Computed values

Formula, Symmetry, System, Functional, Formation energy [eV]
Cu2ZnSiTe2S2, C2, "neutral Cu vacancy, Cu-rich", r²SCAN, 0.0
Ru2Sr3O7, "I4/mmm, No. 139", "neutral O vacancy defect, O-rich conditions", r²SCAN, 3.5
kagome-staircase V2Ni3O8, -, "neutral O vacancy defect, O-rich conditions", r²SCAN, 4.5
TiMo2AlC2, P63/mmc, "neutral C vacancy, C-rich", r²SCAN, 1.2
SnCu2K2Te4, "Fmm2, No. 42", "neutral Te vacancy defect, Te-rich conditions", HSE, 1.2
Ni7CaO12, "Im-3, No. 204", "neutral O vacancy defect, O-rich conditions", r²SCAN, 1.9
Mn6Co5Ga, Cmmm, "neutral Co vacancy, Co-rich", r²SCAN, 1.8
galena (PbS), "Fm-3m, No. 225", "neutral S vacancy defect, S-rich conditions", r²SCAN+rVV10, 2.5
AlTi3C2, "P63/mmc, No. 194", "neutral C vacancy defect, C-rich conditions", GGA-PBEsol, 2.6
Ti8O13, "R-3, No. 148", "neutral Ti vacancy defect, Ti-rich conditions", r²SCAN+rVV10, 2.5
BiAl2Sb, "I-42d, No. 122", "neutral Al vacancy defect, Al-rich conditions", r²SCAN+rVV10, 2.4
In11Cu9Se20, "I-4, No. 82", "neutral In vacancy defect, In-rich conditions", r²SCAN, -1.6
rhombohedral Al4C3, -, "neutral Al vacancy defect, Al-rich conditions", r²SCAN, 4.1
BiAg3Se3, "R3c, No. 161", "neutral Ag vacancy defect, Ag-rich conditions", r²SCAN+rVV10, 0.0
L21 AlTiCo2, -, "neutral Co vacancy defect, Co-rich conditions", r²SCAN, 1.5
AgZn2O4B, "P21/c, No. 14", "neutral O vacancy defect, O-rich conditions", HSE, 4.2
InBi3S6, "R3m, No. 160", "neutral In vacancy defect, In-rich conditions", r²SCAN, 4.1
AgCuInGaTe4, I-4, "neutral Cu vacancy, Cu-rich", r²SCAN+rVV10, 0.2
orthorhombic Mo3Al2O12, -, "neutral Mo vacancy defect, Mo-rich conditions", r²SCAN, 12.4
wurtz-stannite GaCd2AgS4, -, "neutral Cd vacancy defect, Cd-rich conditions", r²SCAN+rVV10, 3.8
TiC2O6, "P21/c, No. 14", "neutral O vacancy defect, O-rich conditions", r²SCAN, 4.4
Ag2MgGeO4, Pc, "neutral O vacancy, O-rich", r²SCAN, 3.1
hexagonal antiperovskite BiBa3N, -, "neutral N vacancy defect, N-rich conditions", r²SCAN+rVV10, 2.9
Ga2Pt4Ca, "P42/mnm, No. 136", "neutral Ga vacancy defect, Ga-rich conditions", r²SCAN, 2.4